Calculated properties

| crystal | space group | system | theory | remark | enthalpy of formation [eV per atom] | experimental value |
|---|---|---|---|---|---|---|
| V12AlGaN2 | R-3 | - | r2SCAN | - | -0.44 | - |
| YSc3Al2N6 | Cm | - | r2SCAN | - | -1.75 | - |
| monoclinic Pb3MgZnSn3S8 | Cm | - | PBEsol | - | -0.60 | - |
| rhombohedral zinc(II) selenide | R3m | - | mBEEF | doubtful: it includes the strain energy of another functional's geometry | -0.74 | ZnSe (F-43m): formation enthalpy -163 kJ/mol (298 K) |
| NaLiZnTe2 | P3m1 | - | HSE06 | - | -0.91 | - |
| monoclinic Sn6Se3S2 | C2/m | - | HSE06 | doubtful: it includes the strain energy of another functional's geometry | -0.25 | - |
| tetragonal HfZrIr2Sb2 | P-42m | - | PBEsol | - | -0.66 | - |
| rhombohedral Ca2MgV2O8 | R-3m | - | PBEsol | - | -2.74 | - |
| KRbCo4Se4 | Cmmm | - | LDA | doubtful: it includes the strain energy of another functional's geometry | -0.46 | - |
| monoclinic Cd8SeSTe6 | Pm | - | PBEsol+D3(BJ) | doubtful: it includes the strain energy of another functional's geometry | -0.22 | - |
| cubic Nb2Ru6B | Fm-3m | - | BEEF-vdW | doubtful: it includes the strain energy of another functional's geometry | -0.29 | - |
| tetragonal Ti3Ru2Cu | P4/mmm | - | HSE06 | doubtful: it includes the strain energy of another functional's geometry | -0.65 | - |
| In3GaTe2Se2 | - | free-standing 2D crystal | vdW-DF-cx | doubtful: it includes the strain energy of another functional's geometry | -0.29 | - |
| cubic LiMgPdSn | F-43m | - | PET-MAD-S 1.6 (machine-learned potential) | - | -0.60 | - |
| SrMnF6 | R-3m | - | r2SCAN | - | -3.34 | - |
| Cd4ZnS4Te | Imm2 | - | PET-OMat-S (machine-learned potential) | - | -0.60 | - |
| Ga3NPSb | Cm | - | MACE-MPA-0 (machine-learned potential) | - | -0.15 | - |
| monoclinic WMoSSe3 | Pm | - | PET-MAD-S 1.6+D3(BJ) (machine-learned potential) | - | -0.78 | - |
| rhombohedral In6GaN7 | R-3 | - | r2SCAN | - | 0.07 | - |
| Ti8GaC4 | I4/m | - | HSE06 | - | -0.81 | - |
| tetragonal Ta5Fe | P4/mmm | - | SevenNet-l3i5 (machine-learned potential) | - | -0.05 | - |
| Y2Ni2Se | R-3m | - | PET-OMat-S (machine-learned potential) | - | -0.99 | - |
| orthorhombic La2Al4SnSi3 | Amm2 | - | HSE06 | - | -0.35 | - |
| monoclinic ordered In0.25Ga0.75S | Cm | - | r2SCAN+D3(BJ) | doubtful: it includes the strain energy of another functional's geometry | -0.78 | - |